Computed values

compound & system & method & remark & intrinsic coercive field for forward switching, from the steepest slope of the energy path [MV/cm] & intrinsic Ec from the steepest slope of the path (backward) [MV/cm] \\
\hline
polar orthorhombic (Pca21) Hf0.5Zr0.5O2 with Sr on 3.12% of the cation sites and compensating vacancies on 1.56% of the O sites & (111) film at +1% biaxial strain, one quasi-random Zr16Hf15SrO63 cell, uniform polarization reversal with oxygen crossing the cation planes, through Pbcm & r²SCAN & the same calculation in r2SCAN+rVV10 missed its lab check; real films switch at far lower fields & 18.3 & 17.1 \\
polar orthorhombic (Pca21) ZrO2 with In on 6.25% of the cation sites and compensating vacancies on 1.56% of the O sites & +2% biaxially strained (111) film, disorder represented by a single Zr30In2O63 SQS, concerted polarization flip via Pbcm as the oxygens pass between cations from one side of their plane to the other & DFT-LDA & the same calculation in r2SCAN+rVV10 missed its lab check; real films switch at far lower fields & 16.5 & 17.8 \\
polar orthorhombic (Pca21) HfO2 with Y on 12.5% of the cation sites and compensating vacancies on 3.12% of the O sites & (001) film, 0% biaxial strain, Hf28Y4O62 SQS cell, homogeneous polarization switching via the tetragonal phase & DFT-LDA & the same calculation in r2SCAN+rVV10 missed its lab check; the tetragonal structure is distorted; real films switch at far lower fields & 10.1 & 7.5 \\
wurtzite GaN co-doped with Be (12.5% of cation sites) and Sn (12.5% of cation sites) & stress-free, single Ga36Be6Sn6N48 special quasirandom structure, collective polarization reversal through the hexagonal-BN-like intermediate & DFT-LDA & the same calculation in r2SCAN+rVV10 missed its lab check; real films switch at far lower fields & 33.1 & 33.2 \\